Calculated properties

compound, space group, case, theory, remark, result
SnAg₂Au₃, "C2/m, no. 12", "+2.4% biaxial strain in the (001) plane, other dimensions held", DFT (LDA), -, electronic DOS in a window of about ±0.2 eV centered on the Fermi energy 0.258 states/eV per atom; average in-plane stress (tensile positive) 6.558 GPa
SnAg₃, "P6̄m2, no. 187", at 2.5 GPa, DFT (LDA), -, electronic DOS in a window of about ±0.2 eV centered on the Fermi energy 0.263 states/eV per atom; mean carrier speed at the Fermi energy 12.33 10⁵ m/s
RuOsB₄, "Pmm2, no. 25", +1% biaxial strain in the (001) plane, DFT (PBE), -, electronic DOS in a window of about ±0.2 eV centered on the Fermi energy 0.214 states/eV per atom
Bi₃Ag₂, "P3̄m1, no. 164", -, DFT (PBE), -, electronic DOS in a window of about ±0.2 eV centered on the Fermi energy 0.439 states/eV per atom
fcc Mo, -, -, DFT (PBE), -, electronic DOS in a window of about ±0.2 eV centered on the Fermi energy 1.305 states/eV per atom; mean carrier speed at the Fermi energy 5.301 10⁵ m/s
Ni₄PdPtFe₂, "Pmmm, no. 47", -, DFT (PBEsol), -, electronic DOS in a window of about ±0.2 eV centered on the Fermi energy 0.816 states/eV per atom; spin polarization ratio near the Fermi energy -61.74 %; largest local magnetic moment (spin contribution) 2.980 Bohr magnetons
GeMoS₂Se₂, "Cm, no. 8", on the lattice of SnMoS2Se2, DFT (PBE), -, electronic DOS in a window of about ±0.2 eV centered on the Fermi energy 0.434 states/eV per atom
IrRu₄, "P3̄m1, no. 164", -, LDA (VWN), -, electronic DOS in a window of about ±0.2 eV centered on the Fermi energy 0.831 states/eV per atom
AlTaTiC, "P3̄m1, no. 164", -, DFT (PBEsol), -, electronic DOS in a window of about ±0.2 eV centered on the Fermi energy 0.272 states/eV per atom
Nb₂CN, "Pmm2, no. 25", "+2% biaxial strain in the (100) plane, other dimensions held", DFT (r2SCAN), -, electronic DOS in a window of about ±0.2 eV centered on the Fermi energy 0.561 states/eV per atom; mean carrier speed at the Fermi energy 3.596 10⁵ m/s; ΔE vs. the undeformed cell 19.59 meV atom⁻¹; average in-plane stress (tensile positive) 13.34 GPa
Sn₂Pb₂Cu, "Ccc2, no. 37", -, PBEsol+D3(BJ), -, electronic DOS in a window of about ±0.2 eV centered on the Fermi energy 0.523 states/eV per atom
SnCdO₂, "P4/nmm, no. 129", at 4.5 GPa, SCAN, -, electronic DOS in a window of about ±0.2 eV centered on the Fermi energy 0.170 states/eV per atom
B2 ScMg, -, -, DFT (PBEsol), -, electronic DOS in a window of about ±0.2 eV centered on the Fermi energy 1.237 states/eV per atom; mean carrier speed at the Fermi energy 3.069 10⁵ m/s
CoFeMn₂, "Pmmm, no. 47", +1% biaxial strain in the (001) plane, DFT (LDA), doubtful, electronic DOS in a window of about ±0.2 eV centered on the Fermi energy 1.451 states/eV per atom
NbRuSr₂O₆, "C2/m, no. 12", -, DFT (r2SCAN), -, electronic DOS in a window of about ±0.2 eV centered on the Fermi energy 0.297 states/eV per atom; spin polarization ratio near the Fermi energy -99.87 %; largest local magnetic moment (spin contribution) 0.821 Bohr magnetons
Pd₃V, "Pm3̄m, no. 221", -, rSCAN, not the ground state, electronic DOS in a window of about ±0.2 eV centered on the Fermi energy 0.818 states/eV per atom; mean carrier speed at the Fermi energy 3.020 10⁵ m/s; spin polarization ratio near the Fermi energy 62.82 %; largest local magnetic moment (spin contribution) 1.589 Bohr magnetons